First-principles data

- PtTi₃Te₆ in R3̄, No. 148: r2SCAN meta-GGA resistivity times mean free path along worst axis 37.1 ×10⁻¹⁶ Ω m²
- Na2CeNpN4 in P2/m: r2SCAN shifted to the HSE06 gap refractive index at 589 nm (nearly perpendicular to the bc plane) 2.37, refractive index at 589 nm (along b) 3.05, refractive index at 589 nm (at 5° from c) 3.20
- YScOsO₆ in P3̄1c, No. 163: HSE06 hybrid DFT calculated band gap 0.49 eV
- TaNb₃Mo₄ in Pmmm, No. 47: r2SCAN meta-GGA reflectance (450 nm) 56 %, reflectance (550 nm) 53 %, reflectance (633 nm) 57 %, reflectance (650 nm) 58 %